First-principles data

C$_{22}$H$_{24}$S$_2$ in P$\bar{1}$ by r2SCAN+rVV10 => enthalpy of formation -0.1 eV/atom
RhMn$_3$Li$_2$O$_8$ in C2/m by r2SCAN+U => energy above the convex hull 1 meV per atom, density 4.76 g/cm^3
Y12MgCu6 in Im-3 by r2SCAN => enthalpy of formation -0.1 eV/atom
C$_5$H$_4$Br$_2$S$_4$ in P2$_1$/c by r2SCAN+rVV10 => mean net atomic charge of C from Bader analysis -0.26 e, mean net atomic charge of H from Bader analysis 0.08 e, mean net atomic charge of S from Bader analysis 0.27 e, mean net atomic charge of Br from Bader analysis -0.06 e
stibivanite-2O (VSb$_2$O$_5$) by r2SCAN+U => CBM effective mass 1.30 m_e
AlGa$_4$Zn in C2/c by r2SCAN => unscreened intraband plasma energy 7.89 eV, smallest principal value of unscreened ħω_p 6.89 eV, lowest plasmon energy 13.83 eV, Q$_{LSP}$ (−ε′/ε″) at 633 nm 1.7, solar absorptance α$_s$ (opaque) 12 %, visible light transmittance of a 10 nm film 9 %
PtCuLa$_2$O$_6$ in P2$_1$/c by r2SCAN shifted to the HSE06 gap => refractive index at 589 nm approximately along c* 2.72, refractive index at 589 nm in a direction 7° from the a axis 2.83, b-axis refractive index at 589 nm 2.91
Pu$_3$NiTl$_2$O$_{12}$ in C2/m by r2SCAN => shortest Pu–O bond length 1.85 angstrom, shortest Ni–O bond length 1.98 angstrom, shortest Tl–O bond length 2.84 angstrom
LaMgCo2Ge2 in P4mm by r2SCAN => L* 73, a* (CIELAB colour) 2, b* coordinate in CIELAB colour space 3, C* value in CIELAB color space 3
ThBaN$_2$ in P6$_3$/mmc by r2SCAN => electron mass m* in the basal (ab) plane 0.53 m_e, m$_e$*[001] 0.36 m_e
Ca2YSbO6 in Pc by r2SCAN => effective mass of electrons along the crystallographic b axis 0.51 m_e, effective mass of electrons along the crystallographic a axis 0.51 m_e, m$_e$* (⊥ ab) 0.58 m_e
Mo$_3$B$_2$ in P4/mbm by r2SCAN => compression modulus 315 GPa